First-principles data

| Formula | System | Method | Remark | Result |
|---|---|---|---|---|
| fluorine-terminated silicon (111) with one Si-F bond per top-layer atom | etch step (*Si)SiF3 + HCl(g) → *SiH + SiClF3(g) (HCl breaking the last Si-Si back bond; once the site has reacted with 2 F2), A<sub>cell</sub> = 1.15 nm² | rev-vdW-DF2//r²SCAN+rVV10 | r2SCAN+rVV10 missed its lab check on barriers; a lower path may exist; an adsorbed atom starts beneath the surface; may include the relief of strain in an etched pit; other bonds change too | reverse barrier (from the adsorbed products) 2.43 eV |
| clean amorphous InGaZnO<sub>4</sub> surface | etch step *In + *OH + HBr(g) → *In-Br + H2O(g) (HBr turning OH into H2O, with its Br going to In; once the site has reacted with 1 HBr), 1.16 nm² slab cell | r²SCAN+rVV10 | not checked against measurements; one patch of a glass that a learned potential made; other bonds change too; the reference surface relaxed to a lower form | reverse barrier (from the adsorbed products) 1.30 eV; overall barrier (largest rise from any state to a later one, desorption included) 1.31 eV |
| Si<sub>0.5</sub>Ge<sub>0.5</sub>(100)(2×1) with two H per dimer (one on each atom) | etch step (*Si)SiF3 + HF(g) → *SiH + SiF4(g) (HF breaking the last Si-Si back bond; once the site has reacted with 2 HF), Si site with initial bond lengths Si–F 1.58, 1.59, 1.59 Å and Si–Si 2.33 Å, 2.33 Å bond cleaved, 1.22 nm² cell | HSE06-D3(BJ)//r²SCAN+rVV10 | r2SCAN+rVV10 missed its lab check on barriers; may include the relief of strain in an etched pit; one random arrangement of the alloy | reverse barrier (from the adsorbed products) 2.91 eV |
| bare (0001)-oriented α-Al<sub>2</sub>O<sub>3</sub> substrate | reaction MoF6 → MoF5* + F* (dissociative adsorption), in-plane supercell area 1.37 nm² | rev-vdW-DF2//r²SCAN+rVV10 | r2SCAN+rVV10 missed its lab check on barriers; a barrierless path may exist; a lower path may exist; other bonds change too; the path was followed in a higher electronic state; the saddle covers only part of the step; the saddle may be that of another motion | reverse barrier 3.54 eV |
| N dangling bond (backed by three Si) near the interface of Si3N4 on Si(111) | 5.2 Å into the amorphous Si3N4 from interface 1, total charge 0, reaction: N• + H2 → N-H + H | HISS | one path at one site in one model; not checked against measurements | reverse barrier 0.52 eV |
| OH-terminated amorphous SiO<sub>2</sub> (4.1 OH/nm²) | reaction O-H* + SiMe2(NMe2)2 → O-SiMe2(NMe2)* + HNMe2 (first ligand exchange), in-plane supercell area 1.45 nm² | r²SCAN+rVV10 | this method missed its lab check on barriers; a higher saddle may lie on the way; one patch of a glass that a learned potential made; other bonds change too; the saddle covers only a later part of the step | reverse barrier (from the adsorbed products) 1.07 eV; overall barrier (largest rise from any state to a later one, desorption included) 0.87 eV |
| Si dangling bond back-bonded to two N and one O near the Si<sub>4</sub>O<sub>5</sub>N<sub>2</sub>/Si(001) interface | 4.1 Å into the amorphous Si4O5N2 from interface 1, total charge 0, reaction: Si-F + H2O → Si-OH + HF | DFT-HSE06 | one path at one site in one model; an end point may not be fully relaxed; the products have a lower arrangement; not checked against measurements | reverse barrier 0.87 eV; reaction energy (final less initial state) 0.85 eV |
| β-Si3N4(0001) with 6.0 NH2 and 6.0 NH per nm² | reaction N-SiCl3* + N2H4 → N-SiCl2(NHNH2)* + HCl (co-reactant's ligand exchange; following N-H* + SiCl4 → N-SiCl3* + HCl; the grafted Si is bonded to one NH of the surface), 1.50 nm² cell | RPBE//r²SCAN+rVV10 | r2SCAN+rVV10 missed its lab check on barriers; other bonds change too | reverse barrier (from the adsorbed products) 0.85 eV; overall barrier (largest rise from any state to a later one, desorption included) 0.75 eV |
| V_O near the interfaces of a HfO<sub>2</sub>/SiO<sub>2</sub> bilayer on Si(001) | 1.1 Å into the amorphous HfO2 from interface 2, the first interface of SiO2 with HfO2, total charge 0, reaction: the O vacancy + H2 → 2 H on its cations | HISS | one path at one site in one model; the H2 is bound to the site; a doubtful saddle; no saddle lies above both ends; not checked against measurements | reverse barrier 2.62 eV |
| GaN(0001), with three Cl for every four top Ga atoms | etch step *GaCl2 + *N + HF(g) + HF(g) → *GaCl2-F + *N-H + HF(g) (HF splitting its H-F bond over GaCl2 and N, with a second HF as the proton's relay), 1.05 nm² slab cell | rev-vdW-DF2//r²SCAN+rVV10 | not checked against measurements; a higher saddle may lie on the way; other bonds change too; the polar slab has an unscreened field; the product isn't quite the equation's; the saddle covers only a later part of the step; the saddle covers only part of the step | reverse barrier (from an intermediate) 0.72 eV |
| germanium dangling bond with two Ge neighbors and one O neighbor, near the interface between Ge(001) and Al<sub>2</sub>O<sub>3</sub> | 0.3 Å into the Ge from interface 2, the lower (001) face of Ge against Al2O3, total charge +1, reaction: Ge-H + H on an anion → bare Ge + H2 | HISS | one path at one site in one model; the atom ends bonded to another, not bare; not checked against measurements | reverse barrier 0.18 eV; reaction energy (final less initial state) 1.37 eV |
| Si₂O≡Si• centre near the interface of SiO<sub>2</sub> on Si<sub>0.75</sub>Ge<sub>0.25</sub>(001) pseudomorphically strained to Si | 0.7 Å into the Si0.75Ge0.25 from interface 2, total charge +1, reaction: Si-H → bare Si + H in a nearby bond | DFT-r2SCAN | one path at one site in one model; the same calculation in HSE06 missed its lab check | reverse barrier 0.71 eV |
| an O vacancy near the interface of amorphous Al2O3 on amorphous InGa3Zn2O8 | 1.2 Å into the amorphous Al2O3 from interface 1, total charge 0, reaction: the O vacancy + H2 → 2 H on its cations | r²SCAN+rVV10 | one path at one site in one model; the products have a lower arrangement; not checked against measurements | reverse barrier 0.82 eV; reaction energy (final less initial state) -0.27 eV |
| otherwise Cl-covered Ge(001)-2×1 | reaction GeH4(g) → GeH3* + H* (dissociative adsorption) at the two atoms of one dimer (bare Ge and bare Ge), 2.56 nm² cell | HSE06-D3(BJ)//r²SCAN+rVV10 | r2SCAN+rVV10 missed its lab check on barriers; other bonds change too; the product isn't quite the equation's | reverse barrier 0.54 eV |
| hydrogen-terminated 4H-SiC(0001) surface | reaction H* + H* → H2(g) (recombinative desorption) at two neighbouring top atoms (Si-H and Si-H), in-plane supercell area 0.98 nm² | r²SCAN+rVV10 | this method missed its lab check on barriers; a spin crossing wasn't calculated; a structure isn't fully relaxed; its electronic state is in doubt | reverse barrier (from the adsorbed products) 0.02 eV |
| regular O site near the interface between amorphous InGaZnO<sub>4</sub> and amorphous HfO<sub>2</sub> on top of it | 0.8 Å into the amorphous HfO2 from interface 1, total charge +1, reaction: O-H → H on another O, sought towards the channel's middle | DFT-HSE06 | one path at one site in one model; may include a change elsewhere in the stack; the products have a lower arrangement; not checked against measurements | reverse barrier 0.62 eV; reaction energy (final less initial state) -0.37 eV |
| germanium dangling bond with two Ge neighbors and one O neighbor, near the interface between Ge(001) and HfO<sub>2</sub> | 0.4 Å into the Ge from interface 2, the lower (001) face of Ge against HfO2, total charge +1, reaction: Ge-H + H on an anion → bare Ge + H2 | HISS | one path at one site in one model; the bonds that change differ from those named; may include a change elsewhere in the stack; the end differs between HSE06 and r2SCAN; not checked against measurements | reverse barrier 0.34 eV; reaction energy (final less initial state) 2.28 eV |
| N dangling bond (backed by three Ga) near the interface of Si<sub>3</sub>N<sub>4</sub> on the polar faces of GaN | 0.9 Å into the GaN from interface 2, the N face, (000-1), of GaN against Si3N4, total charge 0, reaction: N• + H2 → N-H + H | HISS | one path at one site in one model; the released atom ends up bonded, not free; an end point may not be fully relaxed; more than one step, with one saddle converged; the path dips below its end; not checked against measurements | reverse barrier 0.95 eV |
| fluorinated anatase TiO2(001), with 4.7 terminal F per nm² | etch step HBr(g) → Br (on 1 Ti) + H (on 1 O) (HBr splitting its H-Br bond, starting over Ti and O), 1.28 nm² slab cell | r²SCAN+rVV10 | not checked against measurements; a higher saddle may lie on the way; the saddle covers only a later part of the step; the saddle covers only part of the step | reverse barrier 0.75 eV |
| clean AlN(0001)-2×2 with Al adatoms | reaction SiH4(g) → SiH3* + H* (dissociative adsorption; SiH3 goes to the Al adatom and H to the Al rest atom) at an adatom and the nearest rest atom (bare Al and bare Al), 1.00 nm² cell | HSE06-D3(BJ)//r²SCAN+rVV10 | r2SCAN+rVV10 missed its lab check on barriers; other bonds change too; the product isn't quite the equation's | reverse barrier (from an intermediate) 1.26 eV |
| vacant O site near the interface of (001)-oriented monoclinic HfO<sub>2</sub> on amorphous SiO<sub>2</sub> | 6.0 Å into the amorphous SiO2 from interface 1, total charge 0, reaction: Si-Si + H2 → Si-H + H-Si | HISS | one path at one site in one model; an end point may not be fully relaxed; not checked against measurements | reverse barrier 2.73 eV |
| V_O defect in the interface region of a-SiO<sub>2</sub> on a-InGaZnO<sub>4</sub>, interface model 2 | 5.4 Å into the amorphous SiO2 from interface 1, total charge 0, reaction: Si-Si + a free H atom → Si• + H-Si, or a bridge of H | RPBE | one path at one site in one model; a doubtful saddle; no saddle lies above both ends; not checked against measurements | reverse barrier 1.19 eV |
| Ru(0001) with 4.0 Cl per nm² on its terrace | etch step *RuCl + *Cl → RuCl2(g) (the Ru is an adatom, and takes Cl from the terrace), 1.01 nm² cell | r²SCAN+rVV10 | not checked against measurements; a higher saddle may lie on the way; the product is barely a minimum | reverse barrier (from the adsorbed products) 0.01 eV |